Crystal; Space group; Case; Theory; Remark; Result; measured
Ge₂HfO₈Zr; I4̄m2; -3% (100) biaxial strain; PBEsol; -; "lowest optical phonon at the zone centre (negative if imaginary) 14.03 cm⁻¹; mean electronic relative permittivity 4.374; long-wavelength refractive index (mean over directions) 2.091"; -
Sb2OSe2; C2/m; -; HSE06+D3(BJ); -; lowest optical phonon at the zone centre (negative if imaginary) 36.11 cm⁻¹; -
Hg₂PbSeTe₃Zn; Pmm2; -; HSE06; -; computed smallest direct gap 0.966 eV; -
Al₃In₄P₆Sb; Cm; -; PBEsol; -; lowest optical phonon at the zone centre (negative if imaginary) 50.59 cm⁻¹; -
barium zirconium titanium nitride Ba₂ZrTiN₄; I4̄; cell parameters taken from Ba₂HfZrN₄; HLE17; -; computed band gap 2.46 eV; -
titanium silver telluride TiAg₃Te₄; P4̄3m; -; r2SCAN; -; computed band gap 0.00 eV; -
Li2CdSnBr6; R3; -; optB88-vdW; -; computed band gap 2.52 eV; -
rhodium nickel phosphide RhNiP; F4̄3m; cell parameters taken from CuNiP; LDA; -; net magnetic moment 0.00 μB/atom; -
CsTl2InCl6; R3; -; LDA; -; formation energy -1.41 eV/atom; -
AsB₅PSb₃; R3m; -1.5% (101̄0) biaxial strain; PBEsol; -; "energy relative to the unstrained cell 6.698 meV/atom; mean in-plane stress, positive in tension -4.672 GPa"; -
Ni3In2Sn; P6/mmm; -; PBEsol; -; "elastic constant C33 222.0 GPa; elastic constant C44 50.98 GPa; Drude plasma energy (mean over directions) 5.007 eV; Drude plasma energy (in the basal plane) 3.660 eV; Drude plasma energy (along c) 6.959 eV; resistivity times mean free path, ρλ (mean over directions) 11.59 10⁻¹⁶ Ω m²"; -
PtNiCuAl₃ intermetallic; P4mm; -; AM05; -; formation energy -0.59 eV/atom; -
SSe₂Sr₃; P3̄m1; -; HISS; -; "elastic constant C13 31.40 GPa; elastic constant C33 81.73 GPa; elastic constant C44 38.93 GPa; Poisson's ratio (Hill average) 0.228; longitudinal speed of sound in a polycrystal 4.624 km/s; transverse speed of sound in a polycrystal 2.744 km/s"; -
indium gallium aluminum antimonide InGa₅AlSb₇; R3m; -; HSE12s; -; volume 29.8 Å³/atom; -
As₄Mg₂SiSn; I4̄; -; BEEF-vdW; -; lowest optical phonon at the zone centre (negative if imaginary) 69.74 cm⁻¹; -
magnesium cadmium telluride Mg₃CdTe₄; P4̄3m; -; HSE06; -; "density 4.231 g/cm³; mean distance to the nearest neighbour 2.804 Å; lattice constant a 6.488 Å; mean distance from the Cd site to its 4 nearest neighbours 2.842 Å"; -
PtAu₃ intermetallic; C2/m; biaxially strained by +2.4% in the (001) plane, cell otherwise fixed; r2SCAN; without LO-TO splitting; highest zone-center phonon frequency 138 cm-1; -
indium gallium aluminum antimonide InGa₃Al₂Sb₆; P3m1; -; r2SCAN; doubtful: the gap is so narrow that the bands may be inverted; mean electron effective mass 0.04 m_e; -
Au₄Fr₄SSe₃; Imm2; -; r²SCAN+rVV10; -; "hole mass (harmonic mean over directions) 0.836 m_e; energy of mixing from FrAuSe and FrAuS in the Cmcm structure 0.934 meV/atom"; -
orthorhombic-II HfO₂; -; -; HISS; -; computed smallest direct gap 5.854 eV; HfO2 (phase not stated): smallest direct gap = 5.9 eV
La₂Zn₂Sn intermetallic; Immm; -; PBEsol; -; phonon-limited resistivity at 300 K 74.0 μΩ cm; -
Cs2KSbF6; Fm-3m; -; PBEsol; without LO-TO splitting; highest zone-center phonon frequency 457 cm-1; -
calcium rhodium phosphide Ca₂Rh₃P; R3̄m; -; BLYP; -; volume 18.1 Å³/atom; -
HfPbSe3Te; P3m1; -; rVV10; -; bulk modulus 32 GPa; -